According to HISS, interstitial hydrogen near the interface between GeO₂ and Ge(111) (1.2 Å into the amorphous GeO2 from interface 1, bonded to 1 O at charge +1, bonded to 1 O at charge -1) (remark: one site in one model; the H stays a proton, with its electrons on the stack's own atoms; the same calculation in HSE06 missed its lab check) has an ε(+1/-1) − E_VBM, Ge of 0.79 eV.
At the TASK level, interstitial hydrogen near the interface between Al₂O₃ and Ge(001) (3.9 Å into the Ge from interface 1, the upper (001) face of Ge against Al2O3, bonded to 2 Ge at charge +1, bonded to 1 Ge at charge -1) (remark: one site in one model; the same calculation in HSE06 missed its lab check) shows an ε(+1/-1) − E_VBM, Ge of 0.33 eV.
At the TASK level, interstitial oxygen near the interface between HfO₂ and Ge(001) (0.5 Å into the Ge from interface 1, the upper (001) face of Ge against HfO2, bonded to 2 Ge at charge +2, bonded to 1 Ge + 1 Hf at charge -2) (remark: one site in one model; one charge is only metastable; includes a wider rearrangement of the stack; the defect moves or rebonds away from this site; not converged with the cell's size; its depth differs with its charge; the same calculation in HSE06 missed its lab check) shows an ε(0/-1) − E_VBM, Ge of 1.19 eV.